Computed values

compound & system & functional & remark & result \\
\hline
the reaction CH2C* → CH2* + C* on Si-terminated Mo5Si3(110) & - & harmonic transition-state theory on optB88-vdW//rev-vdW-DF2 & the same calculation in rev-vdW-DF2 missed its lab check on barriers; the barrier may be too low, as DFT didn't follow the whole path & log10 of the forward rate constant in s⁻¹ at 200 °C -4.4; log10 of the forward rate constant in s⁻¹ at 300 °C -1.3; log10 of the forward rate constant in s⁻¹ at 400 °C 0.8; log10 of the reverse reaction rate per site in s⁻¹ at unit coverages and 300 °C 5.1 \\
reaction Ti(C6H6)2* → Ti(cyclo[CCHCHCHCHCH])(C6H6)* + H* on Si-terminated C49-TiSi2(021) (axes a < c < b) & - & harmonic transition-state theory on r2SCAN+rVV10//rev-vdW-DF2 & the same calculation in rev-vdW-DF2 missed its lab check on barriers & log10 of the forward rate constant in s⁻¹ at 200 °C 8.1; log10 of the forward rate constant in s⁻¹ at 300 °C 8.7; log10 of the forward rate constant in s⁻¹ at 400 °C 9.2; log10 of the reverse reaction rate per site in s⁻¹ at unit coverages and 300 °C -5.0; log10 of the reactive sticking coefficient at 300 °C -0.5 \\
loss of SiH2 from adsorbed cyclo[C(CH2CH3)(SiH2)CHCHCHCH] to give EtCp(ads) and SiH2(ads) on CsCl-type RuSi(110) with a terminating layer of Ru and Si & - & harmonic transition-state theory on r2SCAN+rVV10//rev-vdW-DF2 & the same calculation in rev-vdW-DF2 missed its lab check on barriers & log10 of the forward rate constant in s⁻¹ at 200 °C 3.7; log10 of the forward rate constant in s⁻¹ at 300 °C 5.6; log10 of the forward rate constant in s⁻¹ at 400 °C 7.0; log10 of the reverse reaction rate per site in s⁻¹ at unit coverages and 300 °C 8.0 \\
the reaction CH2CCC* → CHCCC* + H* on Ru(0001) & - & harmonic transition-state theory on optB88-vdW//rev-vdW-DF2 & the same calculation in rev-vdW-DF2 missed its lab check on barriers & log10 of the forward rate constant in s⁻¹ at 200 °C 7.1; log10 of the forward rate constant in s⁻¹ at 300 °C 8.2; log10 of the forward rate constant in s⁻¹ at 400 °C 9.0; log10 of the reverse reaction rate per site in s⁻¹ at unit coverages and 300 °C 6.7 \\
splitting of Rh(CH3)(CO)2* into co-products Rh(CO)2* and CH3* on the (111) face of rhodium & - & harmonic transition-state theory on r2SCAN+rVV10//rev-vdW-DF2 & the same calculation in rev-vdW-DF2 missed its lab check on barriers; the slab's lower magnetic state isn't used & log10 of the forward rate constant in s⁻¹ at 200 °C 10.1; log10 of the forward rate constant in s⁻¹ at 300 °C 10.5; log10 of the forward rate constant in s⁻¹ at 400 °C 10.7; log10 of the reverse reaction rate per site in s⁻¹ at unit coverages and 300 °C 8.8 \\
dissociation step Mo(NH3)Cl(ad) → MoCl(ad) + NH3(ad) on β-Mo2N(001) with mixed Mo/N termination & - & harmonic transition-state theory on r2SCAN+rVV10//rev-vdW-DF2 & the same calculation in rev-vdW-DF2 missed its lab check on barriers & log10 of the forward rate constant in s⁻¹ at 200 °C 3.8; log10 of the forward rate constant in s⁻¹ at 300 °C 5.4; log10 of the forward rate constant in s⁻¹ at 400 °C 6.5 \\
CoCl* + H* → Co* + HCl* on Co/Si-terminated CoSi(100) & - & harmonic transition-state theory on RPBE//rev-vdW-DF2 & the saddle is mainly another motion than the bond's breaking & log10 of the forward rate constant in s⁻¹ at 200 °C, per site at unit coverages -3.7; log10 of the forward rate constant in s⁻¹ at 300 °C, per site at unit coverages -0.5; log10 of the forward rate constant in s⁻¹ at 400 °C, per site at unit coverages 1.7; log10 of the reverse reaction rate per site in s⁻¹ at unit coverages and 300 °C 12.7 \\
CHNH2* dissociation into NH2* and CH* on the N/Ti-terminated TiN(100) surface & - & harmonic transition-state theory on r2SCAN+rVV10//rev-vdW-DF2 & the same calculation in rev-vdW-DF2 missed its lab check on barriers & log10 of the forward rate constant in s⁻¹ at 200 °C 4.4; log10 of the forward rate constant in s⁻¹ at 300 °C 6.0; log10 of the forward rate constant in s⁻¹ at 400 °C 7.2; log10 of the reverse reaction rate per site in s⁻¹ at unit coverages and 300 °C 4.4 \\
elementary step MoO2Cl2* → MoO2Cl* + Cl* on O-covered Mo(110) with 10.7 preadsorbed O atoms per nm² & supercell area of 1.12 nm² & harmonic transition-state theory on optB88-vdW//rev-vdW-DF2 & the same calculation in rev-vdW-DF2 missed its lab check on clean surfaces' barriers; the layer rearranges into a higher form than its reference, and a lower one may exist; an adsorbed state may be short-lived; it may split as it lands; the layer has a lower arrangement that the search missed; the barrier may be far too high, as the path may not begin at the reactant's lowest pose; no saddle was found on the path; may be too fast, as any rise to the separated fragments isn't counted & log10 of the forward rate constant in s⁻¹ at 200 °C 3.7; log10 of the forward rate constant in s⁻¹ at 300 °C 5.3; log10 of the forward rate constant in s⁻¹ at 400 °C 6.5 \\
the reaction SiH2Cl* → SiHCl* + H* on Ni(111) & - & harmonic transition-state theory on rev-vdW-DF2 & this method missed its lab check on barriers & log10 of the forward rate constant in s⁻¹ at 200 °C 11.3; log10 of the forward rate constant in s⁻¹ at 300 °C 11.6; log10 of the forward rate constant in s⁻¹ at 400 °C 11.9; log10 of the reverse reaction rate per site in s⁻¹ at unit coverages and 300 °C 10.8 \\
CH3OH(ads) → CH3O(ads) + H(ads) on Al3Sc(111) with mixed Al/Sc termination & - & harmonic transition-state theory on RPBE//rev-vdW-DF2 & - & log10 of the forward rate constant in s⁻¹ at 200 °C 7.7; log10 of the forward rate constant in s⁻¹ at 300 °C 8.6; log10 of the forward rate constant in s⁻¹ at 400 °C 9.3; log10 of the reverse reaction rate per site in s⁻¹ at unit coverages and 300 °C 0.3; log10 of the reactive sticking coefficient at 300 °C -3.9 \\
the reaction AlF2I* → AlFI* + F* on Al/Ir-terminated IrAl(110) & - & harmonic transition-state theory on rev-vdW-DF2 & this method missed its lab check on barriers; a pose with a barely broken bond is lower & log10 of the forward rate constant in s⁻¹ at 200 °C 0.9; log10 of the forward rate constant in s⁻¹ at 300 °C 2.9; log10 of the forward rate constant in s⁻¹ at 400 °C 4.4 \\
WO(CH3)F3* + H* → WOF3* + CH4* on W(110) & - & harmonic transition-state theory on r2SCAN+rVV10//rev-vdW-DF2 & the same calculation in rev-vdW-DF2 missed its lab check on barriers & log10 of the forward rate constant in s⁻¹ at 200 °C, per site at unit coverages -1.1; log10 of the forward rate constant in s⁻¹ at 300 °C, per site at unit coverages 1.5; log10 of the forward rate constant in s⁻¹ at 400 °C, per site at unit coverages 3.4; log10 of the reverse reaction rate per site in s⁻¹ at unit coverages and 300 °C -1.0 \\
surface reaction H2* + F* → HF* + H* on the Si/Ti-terminated Ti5Si3(0001) surface & - & harmonic transition-state theory on rev-vdW-DF2 & this method missed its lab check on barriers; the program warned about an electronic state; a much lower path may exist & log10 of the forward rate constant in s⁻¹ at 200 °C, per site at unit coverages -17.0; log10 of the forward rate constant in s⁻¹ at 300 °C, per site at unit coverages -11.8; log10 of the forward rate constant in s⁻¹ at 400 °C, per site at unit coverages -8.2; log10 of the reverse reaction rate per site in s⁻¹ at unit coverages and 300 °C -2.2 \\
hydrogen transfer from adsorbed MoO(OH) to the Si-terminated (10-11) surface of hexagonal MoSi2 to form adsorbed MoO2 & - & harmonic transition-state theory on r2SCAN+rVV10//rev-vdW-DF2 & the same calculation in rev-vdW-DF2 missed its lab check on barriers & log10 of the forward rate constant in s⁻¹ at 200 °C 7.3; log10 of the forward rate constant in s⁻¹ at 300 °C 8.3; log10 of the forward rate constant in s⁻¹ at 400 °C 9.0; log10 of the reverse reaction rate per site in s⁻¹ at unit coverages and 300 °C 4.0 \\
dissociation of adsorbed SiH3SiH2 into adsorbed SiH3 and SiH2 on the Si-terminated (112) surface of tetragonal WSi2 & - & harmonic transition-state theory on r2SCAN+rVV10//rev-vdW-DF2 & the same calculation in rev-vdW-DF2 missed its lab check on barriers; no saddle, as the path falls straight to the products & log10 of the forward rate constant in s⁻¹ at 200 °C 7.5; log10 of the forward rate constant in s⁻¹ at 300 °C 8.3; log10 of the forward rate constant in s⁻¹ at 400 °C 8.9; log10 of the reverse reaction rate per site in s⁻¹ at unit coverages and 300 °C 2.7 \\
CCHCHCHC* → CHCHC* + CHC* on Si-terminated NiSi2(111) & - & harmonic transition-state theory on rev-vdW-DF2 & this method missed its lab check on barriers; the surface itself rearranges & log10 of the forward rate constant in s⁻¹ at 200 °C 0.8; log10 of the forward rate constant in s⁻¹ at 300 °C 2.9; log10 of the forward rate constant in s⁻¹ at 400 °C 4.4 \\
SiHOC(CH3)(CHC(CH3)(O))* → SiOC(CH3)(CHC(CH3)(O))* + H* on Ir(211) & - & harmonic transition-state theory on rev-vdW-DF2 & this method missed its lab check on barriers & log10 of the forward rate constant in s⁻¹ at 200 °C 5.7; log10 of the forward rate constant in s⁻¹ at 300 °C 7.0; log10 of the forward rate constant in s⁻¹ at 400 °C 8.0; log10 of the reverse reaction rate per site in s⁻¹ at unit coverages and 300 °C -2.7 \\
the reaction Al(CH3)2* + CuCl* → Al(CH3)2Cl* + Cu* on Cu(111) & - & harmonic transition-state theory on RPBE//rev-vdW-DF2 & the path may rise further; a lower minimum lies just before the saddle; only an estimate, as no saddle converged & log10 of the forward rate constant in s⁻¹ at 200 °C, per site at unit coverages 12.1; log10 of the forward rate constant in s⁻¹ at 300 °C, per site at unit coverages 12.1; log10 of the forward rate constant in s⁻¹ at 400 °C, per site at unit coverages 12.1 \\
the reaction Ta(HCl)NCl* → TaNCl* + HCl* on N-terminated ε-TaN(10-11) & - & harmonic transition-state theory on r2SCAN+rVV10//rev-vdW-DF2 & the same calculation in rev-vdW-DF2 missed its lab check on barriers; a reactant or product has no intact minimum & log10 of the forward rate constant in s⁻¹ at 200 °C 8.9; log10 of the forward rate constant in s⁻¹ at 300 °C 9.7; log10 of the forward rate constant in s⁻¹ at 400 °C 10.2 \\
dissociation of adsorbed SiClI into adsorbed SiCl and an adsorbed I atom on Si-terminated MnP-type RhSi(011) (axes b < a < c) & - & harmonic transition-state theory on rev-vdW-DF2 & this method missed its lab check on barriers & log10 of the forward rate constant in s⁻¹ at 200 °C 9.1; log10 of the forward rate constant in s⁻¹ at 300 °C 9.7; log10 of the forward rate constant in s⁻¹ at 400 °C 10.2; log10 of the reverse reaction rate per site in s⁻¹ at unit coverages and 300 °C 9.5 \\
reaction Al(CH3CH(CH2)CH3)2(EtCp)* → Al(CH3CH(CH2)CH3)(EtCp)* + CH3CH(CH2)CH3* on Al/Co-terminated CoAl(110) & - & harmonic transition-state theory on RPBE//rev-vdW-DF2 & the program warned about an electronic state & log10 of the forward rate constant in s⁻¹ at 200 °C 9.5; log10 of the forward rate constant in s⁻¹ at 300 °C 10.0; log10 of the forward rate constant in s⁻¹ at 400 °C 10.4; log10 of the reverse reaction rate per site in s⁻¹ at unit coverages and 300 °C 3.1; log10 of the reactive sticking coefficient at 300 °C -7.4 \\
RhF5(ads) → RhF4(ads) + F(ads) on RhAl(110) with mixed Al/Rh termination & - & harmonic transition-state theory on rev-vdW-DF2 & this method missed its lab check on barriers & log10 of the forward rate constant in s⁻¹ at 200 °C 12.4; log10 of the forward rate constant in s⁻¹ at 300 °C 12.4; log10 of the forward rate constant in s⁻¹ at 400 °C 12.4; log10 of the reverse reaction rate per site in s⁻¹ at unit coverages and 300 °C -1.5 \\
splitting of chemisorbed SiClI into adsorbed SiCl and an iodine adatom on Si-terminated Mo3Si(110) & - & harmonic transition-state theory on rev-vdW-DF2 & this method missed its lab check on barriers & log10 of the forward rate constant in s⁻¹ at 200 °C 11.2; log10 of the forward rate constant in s⁻¹ at 300 °C 11.5; log10 of the forward rate constant in s⁻¹ at 400 °C 11.7; log10 of the reverse reaction rate per site in s⁻¹ at unit coverages and 300 °C 10.2 \\
splitting of a C6 chain into CCCC and C2 (all adsorbed) on the silicon-terminated (10-12) face of NbSi2 & chain-C6: a chain of bare carbon atoms & harmonic transition-state theory on optB88-vdW//rev-vdW-DF2 & the same calculation in rev-vdW-DF2 missed its lab check on barriers & log10 of the forward rate constant in s⁻¹ at 200 °C 3.8; log10 of the forward rate constant in s⁻¹ at 300 °C 5.6; log10 of the forward rate constant in s⁻¹ at 400 °C 6.8; log10 of the reverse reaction rate per site in s⁻¹ at unit coverages and 300 °C 4.9 \\
the reaction NH3* + Br* → NH2* + HBr* on Al-terminated γ-TiAl(110) & - & harmonic transition-state theory on r2SCAN+rVV10//rev-vdW-DF2 & the same calculation in rev-vdW-DF2 missed its lab check on barriers; a lower minimum lies just before the saddle; the slab's lower magnetic state isn't used & log10 of the forward rate constant in s⁻¹ at 200 °C, per site at unit coverages -3.6; log10 of the forward rate constant in s⁻¹ at 300 °C, per site at unit coverages -0.9; log10 of the forward rate constant in s⁻¹ at 400 °C, per site at unit coverages 1.1 \\
reaction Ti(C2H5)CpCl2* → Ti(C2H4)CpCl2* + H* on Al-terminated Al3Ti(110) & - & harmonic transition-state theory on r2SCAN+rVV10//rev-vdW-DF2 & the same calculation in rev-vdW-DF2 missed its lab check on barriers; a bond is so stretched that an adsorbate may be little more than its pieces; may include the slab's own magnetism; the barrier may be too low, as DFT didn't follow the whole path; the barrier may be far too high, as the path may not begin at the reactant's lowest pose & log10 of the forward rate constant in s⁻¹ at 200 °C 3.5; log10 of the forward rate constant in s⁻¹ at 300 °C 5.0; log10 of the forward rate constant in s⁻¹ at 400 °C 6.2 \\